Relaxed structures from a DFT study of SiH2CH3 adsorbed on Ni/Si-terminated NiSi(111) precovered with 1.7 CH2CHCH2 per nm²

They can include metastable forms and reference structures, such as a clean host or a free molecule. Learned potentials proposed many of the starting structures, and made any amorphous part.

A slab (C7H15Ni42Si49), relaxed in rev-vdW-DF2 with the first 51 atoms held:
113
Lattice="12.2077 0 0 -3.6401 9.4845 0 0 0 25" pbc="T T F"
Si 10.925 0.632 6
Si 5.643 3.794 6
Si 0.36 6.955 6
Ni 10.224 2.833 6.214
Ni 4.942 5.995 6.214
Ni -0.341 9.156 6.214
Si 5.426 0.475 6.349
Si 0.144 3.637 6.349
Si 7.069 6.798 6.349
Si 1.746 1.488 6.425
Si 8.671 4.65 6.425
Si 3.389 7.811 6.425
Ni 3.874 2.291 6.56
Ni -1.409 5.453 6.56
Ni 5.516 8.614 6.56
Si 8.455 1.331 6.774
Si 3.172 4.492 6.774
Si -2.11 7.654 6.774
Ni 6.365 2.25 7.511
Ni 1.083 5.412 7.511
Ni 8.008 8.573 7.511
Ni -0.119 1.743 7.78
Ni 6.806 4.905 7.78
Ni 1.523 8.066 7.78
Si 9.998 2.662 8.517
Si 4.716 5.824 8.517
Si -0.567 8.985 8.517
Ni 2.372 1.702 8.731
Ni 9.297 4.863 8.731
Ni 4.015 8.025 8.731
Si 6.102 0.357 8.942
Si 4.499 2.505 8.866
Si 0.82 3.518 8.942
Si -0.783 5.667 8.866
Si 7.745 6.68 8.942
Si 6.142 8.828 8.866
Ni 8.229 1.16 9.077
Ni 2.947 4.321 9.077
Ni -2.336 7.483 9.077
Si 0.603 0.2 9.291
Si 7.528 3.361 9.291
Si 2.246 6.522 9.291
Ni 10.721 1.119 10.028
Ni 5.438 4.28 10.028
Ni 0.156 7.441 10.028
Ni 4.236 0.612 10.296
Ni -1.046 3.773 10.296
Ni 5.879 6.934 10.296
Si 2.147 1.531 11.033
Si 9.072 4.692 11.033
Si 3.789 7.854 11.033
Ni 6.723 0.585 11.236
Ni 8.348 6.884 11.246
Ni 1.446 3.748 11.259
Si 8.858 1.357 11.417
Si 3.59 4.532 11.408
Si -0.114 5.549 11.437
Si -1.722 7.663 11.424
Si 5.192 2.38 11.467
Si 6.829 8.707 11.451
Ni 0.415 0.02 11.579
Ni 7.326 3.177 11.578
Ni 2.041 6.338 11.594
Si -0.293 2.242 11.713
Si 1.372 8.561 11.728
Si 6.577 5.395 11.848
Ni 9.72 3.112 12.594
Ni 4.487 6.319 12.62
Ni -0.791 9.409 12.582
Ni 3.29 2.57 12.819
Ni -2.004 5.766 12.825
Ni 4.931 8.989 12.816
Si 6.549 0.309 13.645
Si 1.233 3.378 13.641
Ni 0.467 5.594 13.649
Si 8.184 6.625 13.606
Ni 5.785 2.535 13.692
Ni 7.528 8.882 13.657
Ni -0.54 1.905 13.843
Si 4.19 4.337 13.926
Ni 1.218 8.135 13.86
Si 1.076 0.411 14.023
Si 7.905 3.559 14.005
Si 2.57 6.317 13.991
Si -0.942 7.42 14.034
Si 9.596 1.1 14.105
Ni 6.32 5.168 14.113
Si 4.177 0.909 14.239
Si 5.812 7.495 14.238
Si -1.203 4.109 14.26
C 1.929 0.059 15.757
C 8.94 1.701 15.818
C 8.755 3.225 15.76
H 6.274 4.979 15.784
C -1.537 8.017 15.775
C 3.253 0.824 15.924
C 10.065 4.011 15.939
H -2.49 7.524 16.018
H 7.987 1.204 16.056
H 3.06 1.87 16.221
H 9.851 5.051 16.242
Si 5.763 6.422 16.27
H 1.211 0.38 16.534
H 8.018 3.555 16.515
H -0.786 7.7 16.522
H 9.681 1.411 16.587
H 3.881 0.363 16.706
H 10.695 3.56 16.726
H 4.428 6.094 16.863
H 8.004 7.062 17.146
C 7.01 6.913 17.591
H 6.704 7.86 18.06
H 7.086 6.144 18.374

A slab (C7H15Ni42Si49), relaxed in rev-vdW-DF2 with the first 51 atoms held:
113
Lattice="12.2077 0 0 -3.6401 9.4845 0 0 0 25" pbc="T T F"
Si 10.925 0.632 6
Si 5.643 3.794 6
Si 0.36 6.955 6
Ni 10.224 2.833 6.214
Ni 4.942 5.995 6.214
Ni -0.341 9.156 6.214
Si 5.426 0.475 6.349
Si 0.144 3.637 6.349
Si 7.069 6.798 6.349
Si 1.746 1.488 6.425
Si 8.671 4.65 6.425
Si 3.389 7.811 6.425
Ni 3.874 2.291 6.56
Ni -1.409 5.453 6.56
Ni 5.516 8.614 6.56
Si 8.455 1.331 6.774
Si 3.172 4.492 6.774
Si -2.11 7.654 6.774
Ni 6.365 2.25 7.511
Ni 1.083 5.412 7.511
Ni 8.008 8.573 7.511
Ni -0.119 1.743 7.78
Ni 6.806 4.905 7.78
Ni 1.523 8.066 7.78
Si 9.998 2.662 8.517
Si 4.716 5.824 8.517
Si -0.567 8.985 8.517
Ni 2.372 1.702 8.731
Ni 9.297 4.863 8.731
Ni 4.015 8.025 8.731
Si 6.102 0.357 8.942
Si 4.499 2.505 8.866
Si 0.82 3.518 8.942
Si -0.783 5.667 8.866
Si 7.745 6.68 8.942
Si 6.142 8.828 8.866
Ni 8.229 1.16 9.077
Ni 2.947 4.321 9.077
Ni -2.336 7.483 9.077
Si 0.603 0.2 9.291
Si 7.528 3.361 9.291
Si 2.246 6.522 9.291
Ni 10.721 1.119 10.028
Ni 5.438 4.28 10.028
Ni 0.156 7.441 10.028
Ni 4.236 0.612 10.296
Ni -1.046 3.773 10.296
Ni 5.879 6.934 10.296
Si 2.147 1.531 11.033
Si 9.072 4.692 11.033
Si 3.789 7.854 11.033
Ni 8.366 6.902 11.234
Ni 6.727 0.584 11.266
Ni 1.427 3.735 11.261
Si 8.878 1.345 11.434
Si 5.173 2.386 11.435
Si 3.565 4.492 11.434
Si -1.714 7.665 11.428
Si -0.095 5.543 11.457
Si 6.842 8.699 11.492
Ni 0.402 0.023 11.598
Ni 7.327 3.169 11.585
Ni 2.06 6.338 11.576
Si 6.656 5.396 11.73
Si 1.351 8.558 11.713
Si -0.326 2.234 11.755
Ni 9.766 3.141 12.586
Ni 4.494 6.24 12.58
Ni -0.835 9.418 12.59
Ni 3.284 2.589 12.827
Ni -1.972 5.784 12.827
Ni 4.937 8.897 12.829
Si 6.522 0.196 13.649
Ni 5.765 2.416 13.639
Si 1.242 3.397 13.643
Si 8.208 6.617 13.649
Ni 0.589 5.669 13.653
Ni 7.44 8.851 13.722
Ni 1.106 8.2 13.839
Ni -0.58 1.925 13.906
Ni 6.511 4.958 13.861
Si 1.015 0.394 14.036
Si 9.502 1.175 14.007
Si 7.877 3.142 13.977
Si 4.353 4.236 14.036
Si 2.704 6.687 14.026
Si -0.967 7.386 14.109
Si 5.826 7.225 14.237
Si 4.099 0.929 14.254
Si -1.11 4.184 14.273
C 1.87 0.052 15.774
C 3.757 4.825 15.779
C 3.577 6.352 15.755
C -1.598 8.011 15.827
C 3.186 0.83 15.944
C 4.897 7.122 15.92
H 2.808 4.327 16.03
H -2.552 7.522 16.075
H 4.702 8.166 16.22
H 2.982 1.869 16.255
H 1.14 0.383 16.536
H 4.514 4.516 16.523
H 2.86 6.673 16.534
Si -1.54 4.061 16.591
H -0.857 7.714 16.592
H 3.822 0.37 16.721
H 5.529 6.661 16.7
H 9.837 2.856 16.916
H 9.896 5.268 17.042
H 0.668 3.088 17.224
H 0.71 4.868 17.304
C 0.098 3.98 17.526
H -0.069 3.934 18.612

A slab (C7H15Ni42Si49), relaxed in rev-vdW-DF2 with the first 51 atoms held:
113
Lattice="12.2077 0 0 -3.6401 9.4845 0 0 0 25" pbc="T T F"
Si 10.925 0.632 6
Si 5.643 3.794 6
Si 0.36 6.955 6
Ni 10.224 2.833 6.214
Ni 4.942 5.995 6.214
Ni -0.341 9.156 6.214
Si 5.426 0.475 6.349
Si 0.144 3.637 6.349
Si 7.069 6.798 6.349
Si 1.746 1.488 6.425
Si 8.671 4.65 6.425
Si 3.389 7.811 6.425
Ni 3.874 2.291 6.56
Ni -1.409 5.453 6.56
Ni 5.516 8.614 6.56
Si 8.455 1.331 6.774
Si 3.172 4.492 6.774
Si -2.11 7.654 6.774
Ni 6.365 2.25 7.511
Ni 1.083 5.412 7.511
Ni 8.008 8.573 7.511
Ni -0.119 1.743 7.78
Ni 6.806 4.905 7.78
Ni 1.523 8.066 7.78
Si 9.998 2.662 8.517
Si 4.716 5.824 8.517
Si -0.567 8.985 8.517
Ni 2.372 1.702 8.731
Ni 9.297 4.863 8.731
Ni 4.015 8.025 8.731
Si 6.102 0.357 8.942
Si 4.499 2.505 8.866
Si 0.82 3.518 8.942
Si -0.783 5.667 8.866
Si 7.745 6.68 8.942
Si 6.142 8.828 8.866
Ni 8.229 1.16 9.077
Ni 2.947 4.321 9.077
Ni -2.336 7.483 9.077
Si 0.603 0.2 9.291
Si 7.528 3.361 9.291
Si 2.246 6.522 9.291
Ni 10.721 1.119 10.028
Ni 5.438 4.28 10.028
Ni 0.156 7.441 10.028
Ni 4.236 0.612 10.296
Ni -1.046 3.773 10.296
Ni 5.879 6.934 10.296
Si 2.147 1.531 11.033
Si 9.072 4.692 11.033
Si 3.789 7.854 11.033
Ni 6.706 0.561 11.242
Ni 1.44 3.746 11.237
Ni 8.372 6.909 11.257
Si 8.844 1.34 11.425
Si 3.575 4.517 11.417
Si -1.692 7.694 11.409
Si 6.811 8.711 11.44
Si 5.186 2.384 11.45
Si -0.091 5.541 11.469
Ni 0.397 0.015 11.594
Ni 7.34 3.182 11.575
Ni 2.043 6.338 11.579
Si -0.272 2.238 11.731
Si 6.634 5.404 11.712
Si 1.295 8.556 11.848
Ni 9.771 3.088 12.584
Ni 4.439 6.273 12.591
Ni -0.796 9.482 12.621
Ni 3.287 2.667 12.821
Ni -1.994 5.735 12.822
Ni 4.919 8.93 12.825
Si 6.543 0.307 13.6
Ni 5.885 2.565 13.65
Si 1.26 3.469 13.646
Si 8.156 6.547 13.64
Ni 0.5 5.697 13.695
Ni 7.387 8.761 13.653
Ni 6.384 5.073 13.842
Ni -0.438 1.816 13.863
Si -1.092 7.502 13.931
Si 0.924 0.006 13.979
Si 9.611 1.098 14.047
Si 7.999 3.579 14.021
Si 2.623 6.717 14
Si 4.314 4.264 14.104
Ni 1.041 8.329 14.114
Si 4.173 1.17 14.24
Si -1.113 4.073 14.242
Si 5.719 7.275 14.26
C 9 1.698 15.783
C 8.842 3.228 15.759
C 3.658 4.864 15.817
C 3.471 6.387 15.756
H 1.055 8.144 15.783
C 10.17 3.986 15.928
C 4.777 7.177 15.938
H 8.041 1.217 16.029
H 2.705 4.365 16.053
H 9.981 5.031 16.229
H 4.558 8.216 16.239
Si 4.263 0.122 16.288
H 9.747 1.379 16.534
H 8.123 3.557 16.531
H 2.732 6.718 16.509
H 4.399 4.575 16.585
H 10.797 3.519 16.707
H 5.407 6.727 16.726
H -1.7 8.879 16.833
H 5.476 0.496 17.085
C -0.865 9.314 17.401
H 2.433 0.783 17.83
H -0.604 8.633 18.224

A slab (C7H15Ni42Si49), relaxed in rev-vdW-DF2 with the first 51 atoms held:
113
Lattice="12.2077 0 0 -3.6401 9.4845 0 0 0 25" pbc="T T F"
Si 10.925 0.632 6
Si 5.643 3.794 6
Si 0.36 6.955 6
Ni 10.224 2.833 6.214
Ni 4.942 5.995 6.214
Ni -0.341 9.156 6.214
Si 5.426 0.475 6.349
Si 0.144 3.637 6.349
Si 7.069 6.798 6.349
Si 1.746 1.488 6.425
Si 8.671 4.65 6.425
Si 3.389 7.811 6.425
Ni 3.874 2.291 6.56
Ni -1.409 5.453 6.56
Ni 5.516 8.614 6.56
Si 8.455 1.331 6.774
Si 3.172 4.492 6.774
Si -2.11 7.654 6.774
Ni 6.365 2.25 7.511
Ni 1.083 5.412 7.511
Ni 8.008 8.573 7.511
Ni -0.119 1.743 7.78
Ni 6.806 4.905 7.78
Ni 1.523 8.066 7.78
Si 9.998 2.662 8.517
Si 4.716 5.824 8.517
Si -0.567 8.985 8.517
Ni 2.372 1.702 8.731
Ni 9.297 4.863 8.731
Ni 4.015 8.025 8.731
Si 6.102 0.357 8.942
Si 4.499 2.505 8.866
Si 0.82 3.518 8.942
Si -0.783 5.667 8.866
Si 7.745 6.68 8.942
Si 6.142 8.828 8.866
Ni 8.229 1.16 9.077
Ni 2.947 4.321 9.077
Ni -2.336 7.483 9.077
Si 0.603 0.2 9.291
Si 7.528 3.361 9.291
Si 2.246 6.522 9.291
Ni 10.721 1.119 10.028
Ni 5.438 4.28 10.028
Ni 0.156 7.441 10.028
Ni 4.236 0.612 10.296
Ni -1.046 3.773 10.296
Ni 5.879 6.934 10.296
Si 2.147 1.531 11.033
Si 9.072 4.692 11.033
Si 3.789 7.854 11.033
Ni 1.44 3.741 11.233
Ni 6.709 0.573 11.264
Ni 8.371 6.907 11.265
Si 8.848 1.329 11.435
Si 3.569 4.501 11.429
Si -1.686 7.671 11.434
Si 6.815 8.709 11.436
Si 5.188 2.381 11.454
Si -0.084 5.537 11.491
Ni 0.402 0.008 11.586
Ni 7.345 3.177 11.572
Ni 2.044 6.344 11.597
Si -0.269 2.235 11.73
Si 6.635 5.397 11.711
Si 1.316 8.556 11.756
Ni 9.776 3.078 12.579
Ni 4.447 6.256 12.589
Ni -0.798 9.466 12.593
Ni 3.314 2.617 12.828
Ni -1.988 5.735 12.829
Ni 4.925 8.912 12.828
Si 6.523 0.234 13.647
Ni 5.877 2.509 13.644
Si 1.283 3.45 13.647
Si 8.164 6.523 13.648
Ni 7.406 8.742 13.642
Ni 0.516 5.686 13.721
Ni 6.389 5.043 13.837
Ni -0.421 1.798 13.861
Ni 1.063 8.25 13.91
Si 9.629 1.075 14.042
Si 7.99 3.533 14.023
Si 2.656 6.712 14.035
Si -1.061 7.497 13.997
Si -2.691 9.472 13.976
Si 4.319 4.223 14.102
Si -1.099 4.063 14.238
Si 4.182 1.023 14.287
Si 5.74 7.254 14.255
C 9.024 1.669 15.781
C 8.855 3.197 15.755
C 3.691 4.841 15.822
C 3.514 6.366 15.772
C 10.179 3.96 15.921
C 4.826 7.149 15.944
H 8.068 1.18 16.028
H 2.739 4.349 16.072
H 9.989 5.004 16.224
H 4.616 8.186 16.256
H 9.774 1.355 16.53
H 8.138 3.522 16.53
H 2.784 6.693 16.536
Si 3.721 1.076 16.611
H 4.435 4.543 16.584
H 10.809 3.495 16.7
H 5.464 6.691 16.721
H 2.532 1.959 16.858
H -1.103 8.399 17.022
H 4.903 1.741 17.258
H 0.648 8.213 17.26
C -0.204 8.887 17.43
H -0.339 9.017 18.514

A slab (C7H15Ni42Si49), relaxed in rev-vdW-DF2 with the first 51 atoms held:
113
Lattice="12.2077 0 0 -3.6401 9.4845 0 0 0 25" pbc="T T F"
Si 10.925 0.632 6
Si 5.643 3.794 6
Si 0.36 6.955 6
Ni 10.224 2.833 6.214
Ni 4.942 5.995 6.214
Ni -0.341 9.156 6.214
Si 5.426 0.475 6.349
Si 0.144 3.637 6.349
Si 7.069 6.798 6.349
Si 1.746 1.488 6.425
Si 8.671 4.65 6.425
Si 3.389 7.811 6.425
Ni 3.874 2.291 6.56
Ni -1.409 5.453 6.56
Ni 5.516 8.614 6.56
Si 8.455 1.331 6.774
Si 3.172 4.492 6.774
Si -2.11 7.654 6.774
Ni 6.365 2.25 7.511
Ni 1.083 5.412 7.511
Ni 8.008 8.573 7.511
Ni -0.119 1.743 7.78
Ni 6.806 4.905 7.78
Ni 1.523 8.066 7.78
Si 9.998 2.662 8.517
Si 4.716 5.824 8.517
Si -0.567 8.985 8.517
Ni 2.372 1.702 8.731
Ni 9.297 4.863 8.731
Ni 4.015 8.025 8.731
Si 6.102 0.357 8.942
Si 4.499 2.505 8.866
Si 0.82 3.518 8.942
Si -0.783 5.667 8.866
Si 7.745 6.68 8.942
Si 6.142 8.828 8.866
Ni 8.229 1.16 9.077
Ni 2.947 4.321 9.077
Ni -2.336 7.483 9.077
Si 0.603 0.2 9.291
Si 7.528 3.361 9.291
Si 2.246 6.522 9.291
Ni 10.721 1.119 10.028
Ni 5.438 4.28 10.028
Ni 0.156 7.441 10.028
Ni 4.236 0.612 10.296
Ni -1.046 3.773 10.296
Ni 5.879 6.934 10.296
Si 2.147 1.531 11.033
Si 9.072 4.692 11.033
Si 3.789 7.854 11.033
Ni 6.726 0.585 11.196
Ni 8.374 6.885 11.229
Ni 1.44 3.753 11.265
Si 8.85 1.349 11.418
Si 3.588 4.504 11.4
Si -0.108 5.555 11.418
Si -1.707 7.677 11.434
Si 5.2 2.372 11.492
Si 6.828 8.688 11.479
Ni 0.407 0.019 11.57
Ni 7.321 3.186 11.598
Ni 2.04 6.357 11.618
Si -0.294 2.239 11.713
Si 6.601 5.403 11.777
Si 1.365 8.57 11.791
Ni 4.491 6.295 12.52
Ni 9.713 3.108 12.597
Ni -0.802 9.424 12.609
Ni 3.284 2.587 12.796
Ni -1.984 5.769 12.821
Ni 4.938 8.955 12.833
Si 6.562 0.401 13.567
Si 1.223 3.361 13.638
Ni 0.467 5.585 13.623
Si 8.191 6.581 13.619
Ni 5.774 2.575 13.744
Ni 7.481 8.849 13.689
Ni -0.565 1.895 13.839
Si 1.02 0.371 14.02
Si 7.923 3.592 14.045
Si 4.222 4.326 14.01
Ni 6.332 5.137 13.952
Si 2.636 6.148 13.987
Ni 1.229 8.221 13.995
Si 9.563 1.101 14.101
Si -0.933 7.432 14.051
Si 5.832 7.334 14.207
Si 4.108 0.999 14.269
Si -1.198 4.106 14.255
H 1.189 8.375 15.619
C 1.86 0.068 15.76
C 8.941 1.71 15.826
C 8.779 3.237 15.781
C -1.58 8.024 15.782
C 3.136 0.915 15.932
C 10.1 4.009 15.947
Si 2.49 7.462 15.901
H -2.538 7.532 16.013
H 7.985 1.226 16.073
H 2.859 1.953 16.183
H 9.898 5.048 16.261
H 3.542 8.425 16.359
H 1.121 0.366 16.526
H 8.053 3.573 16.544
H -0.846 7.715 16.55
H 9.686 1.4 16.582
H 10.736 3.546 16.723
H 3.767 0.529 16.753
H 1.023 5.796 17.027
C 1.848 6.446 17.357
H 2.655 5.805 17.744
H 1.492 7.088 18.177

A slab (C6H10Ni42Si48), relaxed in rev-vdW-DF2 with the first 51 atoms held:
106
Lattice="12.2077 0 0 -3.6401 9.4845 0 0 0 25" pbc="T T F"
Si 10.925 0.632 6
Si 5.643 3.794 6
Si 0.36 6.955 6
Ni 10.224 2.833 6.214
Ni 4.942 5.995 6.214
Ni -0.341 9.156 6.214
Si 5.426 0.475 6.349
Si 0.144 3.637 6.349
Si 7.069 6.798 6.349
Si 1.746 1.488 6.425
Si 8.671 4.65 6.425
Si 3.389 7.811 6.425
Ni 3.874 2.291 6.56
Ni -1.409 5.453 6.56
Ni 5.516 8.614 6.56
Si 8.455 1.331 6.774
Si 3.172 4.492 6.774
Si -2.11 7.654 6.774
Ni 6.365 2.25 7.511
Ni 1.083 5.412 7.511
Ni 8.008 8.573 7.511
Ni -0.119 1.743 7.78
Ni 6.806 4.905 7.78
Ni 1.523 8.066 7.78
Si 9.998 2.662 8.517
Si 4.716 5.824 8.517
Si -0.567 8.985 8.517
Ni 2.372 1.702 8.731
Ni 9.297 4.863 8.731
Ni 4.015 8.025 8.731
Si 6.102 0.357 8.942
Si 4.499 2.505 8.866
Si 0.82 3.518 8.942
Si -0.783 5.667 8.866
Si 7.745 6.68 8.942
Si 6.142 8.828 8.866
Ni 8.229 1.16 9.077
Ni 2.947 4.321 9.077
Ni -2.336 7.483 9.077
Si 0.603 0.2 9.291
Si 7.528 3.361 9.291
Si 2.246 6.522 9.291
Ni 10.721 1.119 10.028
Ni 5.438 4.28 10.028
Ni 0.156 7.441 10.028
Ni 4.236 0.612 10.296
Ni -1.046 3.773 10.296
Ni 5.879 6.934 10.296
Si 2.147 1.531 11.033
Si 9.072 4.692 11.033
Si 3.789 7.854 11.033
Ni 1.441 3.723 11.232
Ni 8.365 6.903 11.229
Ni 6.73 0.58 11.265
Si 8.878 1.342 11.426
Si 5.175 2.384 11.427
Si 3.571 4.5 11.429
Si -1.714 7.66 11.425
Si -0.092 5.53 11.479
Si 6.841 8.697 11.497
Ni 0.402 0.02 11.595
Ni 7.323 3.165 11.578
Ni 2.061 6.338 11.572
Si 6.658 5.396 11.73
Si 1.351 8.558 11.712
Si -0.329 2.235 11.777
Ni 9.768 3.144 12.551
Ni 4.497 6.246 12.583
Ni -0.843 9.418 12.595
Ni 3.3 2.593 12.819
Ni 4.939 8.908 12.838
Ni -1.972 5.782 12.855
Si 6.519 0.202 13.649
Ni 5.757 2.42 13.636
Si 1.289 3.399 13.624
Si 8.205 6.643 13.641
Ni 0.601 5.685 13.686
Ni 7.432 8.875 13.73
Ni 1.106 8.207 13.84
Ni 6.528 4.96 13.864
Si 0.999 0.405 14.046
Si 9.498 1.199 14.023
Ni -0.587 1.966 13.956
Si 7.869 3.114 13.957
Si 4.361 4.252 14.032
Si 2.722 6.714 14.032
Si -0.973 7.413 14.101
Si -1.025 4.169 14.199
Si 5.83 7.23 14.239
Si 4.096 0.933 14.255
C 1.866 0.057 15.78
C 3.751 4.838 15.774
C 3.586 6.366 15.761
C -1.594 8.017 15.827
C 3.181 0.838 15.944
C 4.913 7.124 15.926
H 2.794 4.35 16.017
H -2.543 7.519 16.077
H 2.971 1.877 16.249
H 4.728 8.166 16.236
H 1.14 0.387 16.544
H 4.498 4.516 16.523
H 2.873 6.688 16.541
H -0.843 7.719 16.582
H 3.819 0.386 16.724
H 5.544 6.652 16.701
